Formula	Symmetry	Case	Functional	Computed smallest direct gap [eV]
rubidium lithium tin chloride RbLiSnCl$_{6}$	#149	(11$\bar{2}$0) facet, 9.7 Å thick film	HSE12	3.182
Sn$_{3}$Hf$_{2}$S$_{9}$Se	#8	two-dimensional crystal, 2 layers thick	TASK	2.080